r2SCAN+rVV10 gives Br2 adsorbate on non-crystalline Al2O3 with an areal density of 7.2 OH groups per nm² (not dissociated, surface concentration 0.90E14 cm-2) (remark: one small patch, and a learned potential made the glass; the surface is metastable, as it has a lower form; a bond of the surface opens) a shortest interfacial Br-O bond, adsorbate Br to substrate O of 2.28 angstrom, a shortest O-H···Br hydrogen bond length, from surface H to acceptor Br of 2.42 angstrom and a largest Δr(Br–Br) upon adsorption of 0.141 angstrom.